Calculated properties

DFT-HSE06 gives Tl₂HSeBr (P2₁/m) a calculated direct band gap of 2.313 eV.
DFT (LDA) gives MgNi₂Al (P4/mmm) ([110] axis strained uniaxially by +0.75%) a volume of 12 Å³/atom.